{"compound": "4H-silicon carbide", "system": "complex of a F-on-C substitution and antisite C on the Si sublattice, on a hexagonal Si lattice site and a quasi-cubic C lattice site, total spin moment 1 μB in the 0 charge state and 0 μB in the -1 charge state", "method": "HSE06", "remark": "such values missed their lab check", "0 K emission peak width (FWHM) for capture of a VBM hole by the -1 charge state [eV]": 0.56}